DFT results

| Crystal | Symmetry | Functional | Result |
|---|---|---|---|
| VTaCP | P-6m2 | DFT (r2SCAN) | average volume per atom 15 Å3/atom |
| TaW7 | Im-3m | DFT (r2SCAN) | enthalpy of formation -0.1 eV/atom |